aqueous-phase scission of the silicon–nitrogen bond in SiF3-N(CH3)2 (a molecular model for SiCN) by the F⁻ ion, 3 additional explicit water molecules, 1 M etchant, associative mechanism by LC-ωPBE-D3(BJ)/SMD//B3LYP-D4 (remark: this method missed its lab check; in ωB97M-V/SMD it lies below a neighboring minimum, so is no barrier from that side) → G_rel of the 1st TS (forming Si–F bond, 25 °C, zero at separated reactants) 42.0 kJ/mol, relative free energy of TS2 at 25 °C (Si-O bond formation, separated reactants taken as zero) 18.1 kJ/mol, ΔG‡ of TS3 (step with 3 H transfers) with respect to the separated reactants at 25 °C 16.3 kJ/mol
aqueous cleavage of the Si-N bond of Si(SiH3)2(NH2)-NHSiH3 (a cluster model of silicon-rich nitride) by water (helped by H3PO4), 3 additional explicit water molecules, 1 M etchant, associative mechanism by PBE0-D3(BJ)/SMD//B3LYP-D4 (remark: this method missed its lab check; no saddle was found, so a constrained structure stands in for it) → G_rel of the 1st TS (forming Si–O bond, 25 °C, zero at separated reactants) 16.5 kJ/mol, G(TS6, Si-N breaking) − G(separated reactants) at 25 °C -9.2 kJ/mol
OH⁻-induced Ge-H bond rupture in the GeH2(GeH3)-H germanium cluster, with N(CH3)4⁺, in water, 1 M pre-complexed etchant, +3 explicit H2O, direct reaction, no adduct formed by r2SCAN-D4/SMD//B3LYP-D4 (remark: this method missed its lab check; no saddle was found, so a constrained structure stands in for it) → G(TS1) − G(separated reactants) for Ge-O formation and Ge-H cleavage at 25 °C 117.2 kJ/mol
the aqueous cleavage of the Ge-N bond of GeF3-NH2 (a cluster model of the oxidised surface of a nitride of Ge) by HCl, 3 further explicit waters, etchant at 1 mol/L, its parts already together, associative path by PBE0-D3(BJ)/SMD//B3LYP-D4 (remark: this method missed its lab check; no saddle was found, so a constrained structure stands in for it) → G_rel of the 1st TS (forming Ge–Cl bond, 25 °C, zero at separated reactants) 28.3 kJ/mol